According to detailed balance with unit sticking on RPBE//rev-vdW-DF2, CpH adsorbed on Mo(321) (remark: the same calculation in rev-vdW-DF2 missed its lab check on binding energies) has a log₁₀ of the desorption rate coefficient in s⁻¹ at 200 °C of 2.8, a log₁₀ of the desorption rate coefficient in s⁻¹ at 300 °C of 5.4 and a log₁₀ of the desorption rate coefficient in s⁻¹ at 400 °C of 7.2. At the r2SCAN level, CdAg$_2$Mg (Fm-3m, No. 225) (remark: not checked against measurements) shows a S$_F$, summed over both spins of 32.6 Å⁻², a mean Fermi velocity v$_F$ of 14.6 ×10⁵ m/s and a Fermi-level DOS per atom of 0.257 states/(eV atom). According to PBEsol, the band of the bend of GeH bonded to Ge and two Si (4 modes per cell) at the reacting site before the step H* + H* → H2(g) (at two bonded surface atoms (Ge-H and Ge-H)) on H-covered Si(110) (1.3 nm² cell) (remark: not checked against measurements) has an I$_{IR}$ per cell (E ⊥ surface) of 1.8 km/mol. According to PBE0-D3(BJ)//ωB97X-D3(BJ), gaseous Ir(chd)⁻ (triplet, anion of: (1,3-cyclohexadiene)iridium) has a relative electronic energy of the singlet (triplet = 0) of 0.27 eV. According to r2SCAN-D4//ωB97X-D3(BJ), the gas-phase dissociative ionization e⁻ + GaH2(OEt) → GaH2 + OEt⁺ (rearranged) + 2 e⁻ (remark: not checked against measurements) has a thermodynamic threshold energy at 0 K of 10.22 eV. According to HSE06 on r2SCAN geometries, a Ga atom (neighbours O at 1.83, 1.85, 1.86 and 1.86 Å; nearest metal Zn at 2.77 Å; 2.6 Å from the defect) at interstitial H (charge 0; as H on metal; nearest metals Zn at 1.7 Å, Ga at 2.1 Å, Ga at 2.6 Å, Ga at 2.7 Å and Ga at 3.1 Å) in amorphous In-Ga-Zn oxide (In:Ga:Zn = 1:4:1) (remark: a learned potential made the glass; this method's Ga and In couplings were 30 to 70% too small in two measured radicals; the isotropic part lacks core polarization; this form is never the stable one in HSE06) has a ⁶⁹Ga isotropic HFC constant of -22.0 MHz, a principal value of A(⁶⁹Ga) with the smallest magnitude of -21.2 MHz, an intermediate-magnitude ⁶⁹Ga A-tensor principal component of -22.0 MHz and a principal value of A(⁶⁹Ga) with the largest magnitude of -22.9 MHz. At the HISS level, substitutional Cl at the O site in amorphous InGaZnO$_4$ quenched at 270 K/ps (at an O site originally bonded to Zn at 1.87 Å, Zn at 1.98 Å, In at 2.08 Å, In at 2.22 Å) (remark: a learned potential made the glass; not checked against measurements; one site in one model; includes a lasting rearrangement of the glass) shows an incorporation energy of ½Cl$_2$ into the O vacancy (initial charge 0, final charge +1, Fermi energy at the CBM, negative if exothermic) of -2.20 eV and an incorporation energy of ½Cl$_2$ into the O vacancy (initial charge +2, final charge +1, Fermi energy at the CBM, negative if exothermic) of -3.68 eV. At the HSE06 level, O-site P in alpha-quartz silica (remark: not checked against measurements) shows an emission FWHM at 300 K for hole capture in charge state -1 of 0.75 eV.